Calculated properties

SrGa2Ge2O8 [P21/c, No. 14] by DFT (r2SCAN) -> formation energy -2.21 eV/atom